PET-OMat-S (machine-learned potential) predicts that intermetallic LaNiZn in P6̄2m has a ΔEf of -0.41 eV atom⁻¹.
DFT (PBEsol) gives C substituting for B in hP16-WB3 in P63/mmc (1 in 36) a D(E) averaged from about 0.4 eV below to about 0.4 eV above EF of 0.124 states/eV per atom.
HSE06 hybrid DFT predicts that Ti₅C₄O in Immm (remark: doubtful: it includes the strain energy of another functional's geometry) has a ΔEf of -1.40 eV atom⁻¹.
HSE06+D3 gives a nanosheet of 4H-AgI (4L) an ionisation energy of 6.36 eV.
r2SCAN+D4 predicts that an In_{Cd} center in potassium calcium cadmium antimonide K₂CaCdSb₂ in P4̄m2 (substituted fraction x = 1/4) has a ΔE_sub of 0.59 eV.
MACE-MPA-0 (machine-learned potential) predicts that LaZn3Si in I4mm has a volume per atom of 19.2 A^3/atom.
optPBE-vdW predicts that intermetallic CoNi₂Cu₂Al₅ in P4mm (remark: doubtful) has a degree of spin polarisation around EF of 1.79 %.
DFT (PBEsol) predicts that a Pt_{Ga}[0] center in intermetallic NbPt₆Ga in P4/mmm (calculated in a cell of 32 atoms) has a D(E) averaged from about 0.4 eV below to about 0.4 eV above EF of 0.552 states/eV per atom.
HSEsol predicts that GaPbIO₆ in P312 has a theoretical smallest direct gap of 3.563 eV.
PBEsol+SOC gives a Lu_{Sc} center in intermetallic Sc₂NbPt₉ in P4/mmm (substituted fraction x = 1/4) a D(E) averaged from about 0.4 eV below to about 0.4 eV above EF of 0.407 states/eV per atom.
r2SCAN meta-GGA predicts that a Re_{W} center in strontium tungsten oxide SrWO₄ in C2/c (substituted fraction x = 1/4) has a ΔE_sub of 3.16 eV.
MACE-MPA-0 (machine-learned potential) predicts that a V_{Sn}[0] center (site 1 of 2) in magnesium zinc tin oxide MgZnSn₃O₈ in Cm (26-atom supercell, referenced to the pure elements) has a ΔEf of 9.75 eV.